Task: estimate the HSEsol result for Al2PAs (space group Pm) (remark: doubtful: it includes the strain energy of another functional's geometry).
Answer: energy relative to the Cm ordering 2.131 meV per atom

Q: What does DFT (PBEsol) give for In5NP3As (space group Cc) (Cc ordering, 47% unlike pairs) (remark: doubtful: it includes the strain energy of another functional's geometry)?
A: The energy relative to the Cm ordering is 0.045 meV per atom.

Task: estimate the revPBE result for Hg2SSe (space group Pmn21) (remark: doubtful: it includes the strain energy of another functional's geometry).
Answer: energy relative to the Cm ordering -0.558 meV per atom

Task: estimate the PET-MAD-S 1.6 (machine-learned potential) result for Sn2Sb2Te5 (space group P-1).
Answer: energy relative to the Cm ordering 1.411 meV per atom

Task: estimate the DFT (PBEsol) result for GaAlAs2 (space group Cm) (remark: doubtful: it relaxed to a cell whose proportions differ from the given one's by over 8%).
Answer: energy relative to the Cm ordering -0.468 meV per atom

Q: What does r2SCAN+SOC give for NbWCN (space group Pmn21) (remark: doubtful: it includes the strain energy of another functional's geometry)?
A: The energy relative to the Cm ordering is -12.55 meV per atom.

Task: estimate the PBE0 result for SnGeSb2Te5 (space group P1) (P1 order with 56% unlike pairs) (remark: doubtful: it includes the strain energy of another functional's geometry).
Answer: energy relative to the Cm ordering -1.548 meV per atom

Q: What does PBEsol0 give for Ge2Sb2Te5 (space group P1) (P1 ordering, 50% unlike pairs) (remark: doubtful: it includes the strain energy of another functional's geometry)?
A: The energy relative to the Cm ordering is -8.460 meV per atom.

Task: estimate the PW91 result for W3Mo5N8 (space group P-3m1) (remark: doubtful: it includes the strain energy of another functional's geometry).
Answer: energy relative to the Cm ordering 9.033 meV per atom

Task: estimate the GFN1-xTB (tight binding) result for GaAl2P3 (space group Cmc21) (Cmc21 order with 56% unlike pairs).
Answer: energy relative to the Cm ordering -4.844 meV per atom

Task: estimate the MS2 result for GeSiN2O (space group P1) (P1 ordering, 62% unlike pairs) (remark: doubtful: it includes the strain energy of another functional's geometry).
Answer: energy relative to the Cm ordering -6.993 meV per atom

Task: estimate the MACE-MPA-0 (machine-learned potential) result for TaNb3P4 (space group P1) (P1 ordering, 44% unlike pairs).
Answer: energy relative to the Cm ordering 1.043 meV per atom

Task: estimate the WC result for ScInN2 (space group I41/amd) (remark: doubtful: it includes the strain energy of another functional's geometry).
Answer: energy relative to the Cm ordering 1.886 meV per atom

Q: What does DFT (PBE) give for YInN2 (space group C2/m) (R-3m-type ordering) (remark: doubtful: it includes the strain energy of another functional's geometry)?
A: The energy relative to the Cm ordering is -5.061 meV per atom.

Task: estimate the hybrid DFT (HSE06) result for In2GaAlN4 (space group P1) (P1 ordering, 56% unlike pairs) (remark: doubtful: it includes the strain energy of another functional's geometry).
Answer: energy relative to the Cm ordering 0.440 meV per atom

Task: estimate the DFT (PBE) result for Ge2BiSbTe5 (space group P1) (P1 ordering, 44% unlike pairs) (remark: doubtful: it includes the strain energy of another functional's geometry).
Answer: energy relative to the Cm ordering -2.093 meV per atom

Q: What does DFT (r2SCAN) give for InGaAlSb3 (space group P1) (P1 order with 62% unlike pairs) (remark: doubtful: it includes the strain energy of another functional's geometry)?
A: The energy relative to the Cm ordering is 0.263 meV per atom.